DFT results

HSE06 gives Si on Ga's site next to interstitial N in wurtzite GaN (space group P63mc) (charge +1, spin 1/2, about Cs symmetry, nucleus: Ga with 4 N at 1.91 to 1.94 Å, 2.6 Å from the atom with the most spin) (remark: the isotropic part lacks core polarization) a gallium-69 hyperfine parameter along the principal axis of weakest coupling of 92.6 MHz, a ⁶⁹Ga A-tensor eigenvalue of intermediate magnitude of 92.8 MHz and a ⁶⁹Ga A-tensor eigenvalue of largest magnitude of 143 MHz. HSE06 gives the Si_Ga–V_P complex in 3C-GaP (charge +1, spin 1/2, about Cs symmetry, nucleus: Ga with 4 P at 2.36 to 2.37 Å, 7.66 Å from the atom with the most spin, mean of 2 alike) (remark: this charge is never the stable one; the isotropic part lacks core polarization) a gallium-69 hyperfine parameter along the principal axis of weakest coupling of 32.4 MHz, a ⁶⁹Ga A-tensor eigenvalue of intermediate magnitude of 33.1 MHz and a ⁶⁹Ga A-tensor eigenvalue of largest magnitude of 40.9 MHz. HSE06 predicts that the Ga_Al–La_Al complex in α-Al₂O₃ (charge -1, spin 1/2, about C1 symmetry, nucleus: Ga with 5 O at 1.98 to 2.26 Å, part of the defect and with the most spin) (remark: this charge is never the stable one; the isotropic part lacks core polarization) has a gallium-69 hyperfine parameter along the principal axis of weakest coupling of 8620 MHz, a ⁶⁹Ga A-tensor eigenvalue of intermediate magnitude of 8622 MHz and a ⁶⁹Ga A-tensor eigenvalue of largest magnitude of 8653 MHz. HSE06 predicts that the Zn_Ga–Zn_Ga complex in beta-Ga₂O₃ (space group C2/m) (charge -1, spin 1/2, on the Ga site with 4 O at a mean 1.84 Å and the Ga site with 4 O at a mean 1.84 Å, about Cs symmetry, nucleus: Ga with 6 O at 1.93 to 2.08 Å, 1.97 Å from the atom with the most spin) (remark: the isotropic part lacks core polarization) has a gallium-69 hyperfine parameter along the principal axis of weakest coupling of -65.9 MHz, a ⁶⁹Ga A-tensor eigenvalue of intermediate magnitude of -67.2 MHz and a ⁶⁹Ga A-tensor eigenvalue of largest magnitude of -67.9 MHz.